Calculated properties

| compound | space group | case | method | remark | result |
|---|---|---|---|---|---|
| tetragonal TaPd | P4/nmm | uniaxial strain ∥ [100]: +1.6%, transverse dimensions constant | HISS | without LO-TO splitting | highest-frequency Γ mode without LO–TO splitting 206 cm-1 |
| tetragonal Pd₄Ni | I4/mmm | +1% axial strain in the [110] direction | hybrid DFT (HSE06) | - | atomic volume 14.4 Å3/atom |
| rhombohedral Ga₄NP₂As | R3m | - | r²SCAN+SOC | - | formation energy from the elements -0.32 eV atom⁻¹ |
| cubic ZrIr₂Zn | Fm3̄m | - | hybrid DFT (HSE06) | - | atomic volume 15.5 Å3/atom |
| SrCaBr2 | R-3m | +3% uniaxial strain along [1-100] | hybrid DFT (HSE06) | without LO-TO splitting | highest-frequency Γ mode without LO–TO splitting 143 cm-1 |
| trigonal Sn₂SiC | P3m1 | - | DFT (r2SCAN) | - | atomic volume 21.4 Å3/atom |
| cubic TaFeNiAl | F4̄3m | - | mBEEF | - | mean density of states in a window of roughly ±0.2 eV centred on EF 0.232 states/eV per atom; average vF 2.979 10⁵ m/s; near-EF spin polarization 68.60 %; largest single-site spin moment (m_max) 1.389 μB |
| Li2BaSnO4 | I-42m | - | DFT (r2SCAN) | - | εs 10.6 |
| tetragonal K₂Ca₂BiAs | P4mm | - | hybrid DFT (HSE06) | doubtful: it includes the strain energy of another functional's geometry | mixing enthalpy with respect to P4/nmm KCaAs and P4/nmm KCaBi 14.20 meV per atom |
| CsRbNa2ZrTiO6 | Amm2 | - | DFT-LDA | doubtful: it includes the strain energy of another functional's geometry | formation energy from the elements -2.77 eV atom⁻¹ |
| monoclinic Sn₂Ge₃Si₃ | Pm | - | PET-OMAD-S (machine-learned potential) | - | atomic volume 24.2 Å3/atom |
| Zn2SbBr | I-42d | - | DFT (PBEsol) | - | GH 12.17 GPa; VRH-averaged elastic modulus E 32.68 GPa; C11 41.79 GPa; C12 32.71 GPa; C13 27.74 GPa |
| In2AlPAs2 | Cm | - | DFT (PBEsol) | doubtful | average electronic part of the relative permittivity 11.83; orientationally averaged refractive index in the long-wavelength limit 3.439 |
| SrGa2B2N | I4/mmm | - | SevenNet-0 (machine-learned potential) | - | lowest q = 0 optical phonon frequency ν_opt (minus sign if imaginary) 56.68 cm-1 |
| orthorhombic Hg₄CdSe₂Te₃ | Imm2 | (010) biaxial strain, ε = -0.5% | PET-OMat-S (machine-learned potential) | - | atomic volume 34.0 Å3/atom |
| Ga2PbBr6 | R3 | - | vdW-DF2 | - | atomic volume 36.6 Å3/atom |